{"formula": "Au6Cu5In", "sg": "P2/m", "case": "(001) slab, 19.9 Å film", "xc": "HSE06", "density of states within about 0.2 eV of the Fermi level [states/eV per atom]": 0.241}
{"formula": "Zr3CoGe2", "sg": "Pnma", "case": "(001) surface, 5.2 Å film", "xc": "LDA", "density of states within about 0.2 eV of the Fermi level [states/eV per atom]": 0.843}
{"formula": "Ru2Co2NiSi10", "case": "film with its surfaces parallel to the (110) planes, about 9 Å thick (on the ordered crystal's own axes)", "xc": "vdW-DF", "density of states within about 0.2 eV of the Fermi level [states/eV per atom]": 0.415}
{"formula": "PtSbAs", "sg": "P2_1/c", "case": "(001) slab, 6.3 Å film", "xc": "LDA", "density of states within about 0.2 eV of the Fermi level [states/eV per atom]": 0.465}
{"formula": "CoGe", "sg": "Pnma", "case": "(001) surface, 9.1 Å film", "xc": "r²SCAN+rVV10", "density of states within about 0.2 eV of the Fermi level [states/eV per atom]": 0.771}
{"formula": "V2RhC", "sg": "P6_3/mmc", "case": "(11-20) slab, 7.1 Å film", "xc": "HSE06", "density of states within about 0.2 eV of the Fermi level [states/eV per atom]": 0.522}
{"formula": "Ta5Mo3", "sg": "P4/mmm", "case": "(110) slab, 11.4 Å film", "xc": "BEEF-vdW", "density of states within about 0.2 eV of the Fermi level [states/eV per atom]": 0.802}
{"formula": "MoRu4Co", "sg": "P-6m2", "case": "(11-20) surface, 6.7 Å film", "xc": "HSE06", "density of states within about 0.2 eV of the Fermi level [states/eV per atom]": 0.613, "spin polarisation near the Fermi level [%]": -2.57, "largest spin moment on one atom [μB]": 2.295}
{"formula": "V7Ru", "sg": "I4/mmm", "case": "(100) surface, 6.3 Å film", "xc": "PBEsol", "density of states within about 0.2 eV of the Fermi level [states/eV per atom]": 1.335}
{"formula": "Zr2NiZn3", "sg": "P63/mmc", "case": "(10-10) surface, 4.4 Å film", "xc": "HISS", "density of states within about 0.2 eV of the Fermi level [states/eV per atom]": 0.758}
{"formula": "MgSnP", "case": "(100) film, about 9 Å thick (on the ordered crystal's own axes), with Cd for the outermost Mg", "xc": "rVV10", "remark": "doubtful", "density of states within about 0.2 eV of the Fermi level [states/eV per atom]": 0.302}
{"formula": "Ca6AuSb2", "sg": "P-62m", "case": "(10-10) slab, 14.2 Å film", "xc": "r²SCAN+SOC", "remark": "doubtful: the k-mesh, or the interpolation on it, may be too coarse", "density of states within about 0.2 eV of the Fermi level [states/eV per atom]": 0.307}
{"formula": "Y2Au2Bi", "sg": "P4/mbm", "case": "(100) surface, 11.8 Å film", "xc": "HSE12", "density of states within about 0.2 eV of the Fermi level [states/eV per atom]": 0.506}
{"formula": "Zr2PtGe", "sg": "P2_1/m", "case": "(100) slab, 10.2 Å film", "xc": "PBEsol", "density of states within about 0.2 eV of the Fermi level [states/eV per atom]": 0.688}
{"formula": "MoAs", "sg": "P-6m2", "case": "(11-20) slab, 10.0 Å film", "xc": "rMS-RPBEl", "density of states within about 0.2 eV of the Fermi level [states/eV per atom]": 0.847}
{"formula": "HfZr2TiN4", "sg": "C2/m", "xc": "r²SCAN+D3(BJ)", "density of states within about 0.2 eV of the Fermi level [states/eV per atom]": 0.361}
{"formula": "orthorhombic perovskite SrNbO3", "case": "(100) slab, 11.3 Å film", "xc": "HISS", "density of states within about 0.2 eV of the Fermi level [states/eV per atom]": 0.316}
{"formula": "Ag2TcBr6", "sg": "R-3", "case": "two-dimensional (2D) nanosheet, 1 layer", "xc": "HSE03", "density of states within about 0.2 eV of the Fermi level [states/eV per atom]": 0.830}
{"formula": "ScIrAl2", "sg": "Cmcm", "case": "(001) surface, 10.5 Å film", "xc": "LDA", "density of states within about 0.2 eV of the Fermi level [states/eV per atom]": 0.521}
{"formula": "Nb2WS5Se", "sg": "Cm", "case": "sheet, 1 layer", "xc": "OFR2", "density of states within about 0.2 eV of the Fermi level [states/eV per atom]": 0.660}
{"formula": "LaRu2GeN", "sg": "Cmcm", "case": "(100) surface, 5.9 Å film", "xc": "rev-vdW-DF2", "density of states within about 0.2 eV of the Fermi level [states/eV per atom]": 0.738}
{"formula": "Pd3AuSb8", "sg": "R-3", "case": "(0001) slab, 11.3 Å film", "xc": "r²SCAN+SOC", "density of states within about 0.2 eV of the Fermi level [states/eV per atom]": 0.441}
{"formula": "BaZrPd2Sb2", "sg": "P-3m1", "case": "(11-20) slab, 6.8 Å film", "xc": "WC", "density of states within about 0.2 eV of the Fermi level [states/eV per atom]": 0.620}
{"formula": "Co3Cu5", "sg": "R-3m", "xc": "r2SCAN", "density of states within about 0.2 eV of the Fermi level [states/eV per atom]": 0.464, "spin polarisation near the Fermi level [%]": -40.90, "largest spin moment on one atom [μB]": 1.926}